Crystal & Case & Functional & Remark & Result \\
\hline
rock-salt-structured CaO with Ca-site Ba substitution (1 in 16 f.u.) & stress-free, space group Im-3m & r2SCAN+rVV10 & not checked against measurements & average Ca bond length 2.405 angstrom; shortest bond distance involving calcium 2.275 angstrom; ECoN(Ca) 5.9; largest Ca displacement magnitude u_max from ideal positions 0.04 angstrom; average Ba bond length 2.558 angstrom; shortest bond distance involving barium 2.558 angstrom \\
rock-salt CaO with 1 Sr for Ca in 16 formula units & stress-free, space group Im-3m & r2SCAN+rVV10 & not checked against measurements & average Ca bond length 2.396 angstrom; shortest bond distance involving calcium 2.333 angstrom; ECoN(Ca) 6; largest Ca displacement magnitude u_max from ideal positions 0.02 angstrom; average Sr bond length 2.469 angstrom; shortest bond distance involving strontium 2.469 angstrom \\